Simulation summary

HSE06@PBE run on orthorhombic sodium tetrafluoroborate, -0.5% biaxial strain parallel to (100) finished: calculated band-gap energy = 10.38 eV
PW91 run on trigonal Zr₂CN (P3̄m1) finished: calculated band-gap energy = 0.00 eV
PBE0@PBE run on tetragonal Pb₂AlNbO₆ (P4/mmm) finished: calculated band-gap energy = 3.00 eV
DFT-PBEsol run on orthorhombic strontium iodide (SrI₂) (Pnma), uniaxially strained by -1.5% along [100] finished: calculated band-gap energy = 3.59 eV
GW (G0W0@PBE) run on tetragonal aluminum tantalate (AlTaO₄) (P4̄m2), under 16 GPa pressure finished: calculated band-gap energy = 4.82 eV
GW (G0W0@LDA) run on bromellite (beryllium oxide), +0.8% biaxial strain parallel to (101̄0) finished: calculated band-gap energy = 10.48 eV; vs experiment: unstrained BeO (P63mc): band gap = 10.59 eV (ground-state structure, not zinc-blende)
DFT-HSE06 run on ScPb2TaO6 (Amm2) finished: calculated band-gap energy = 3.90 eV
GW (G0W0@PBE) run on trigonal HfZr₂O₆ (P3̄m1), under 4 GPa pressure finished: calculated band-gap energy = 4.90 eV
HSE06@PBE run on In2GaBAs4 (I-4), +1% biaxial strain in the (100) plane finished: calculated band-gap energy = 0.99 eV
RPBE run on monoclinic InAlO₃ (C2/m) finished: calculated band-gap energy = 2.29 eV
PBE0@PBE run on rhombohedral KLiTa₂S₆ (R3) finished: calculated band-gap energy = 1.98 eV
PBE0@PBE run on GeBiSb3Te7 (P3m1), +1.5% biaxial strain in the (0001) plane, other dimensions held (remark: doubtful: the step to a band edge, which was taken from another method's bands, may not hold here) finished: calculated band-gap energy = 1.09 eV
HSE06@PBE run on cubic Cs₂TlBiBr₆ (Fm3̄m), -2.25% biaxial strain parallel to (001) finished: calculated band-gap energy = 1.92 eV
HSE06@PBE run on monoclinic In₂Ga₃AlN₆ (Pm), +0.75% biaxial strain parallel to (001) finished: calculated band-gap energy = 1.58 eV
r2SCAN+rVV10 run on orthorhombic HfTiSi₄ (Amm2), uniaxially strained by -0.75% along [100] finished: calculated band-gap energy = 0.00 eV
DFT-PBE run on rhombohedral Ga₅P₂As₂Sb (R3m), (0001) biaxial strain, ε_∥ = +3%, ε_⊥ = 0 finished: calculated band-gap energy = 0.00 eV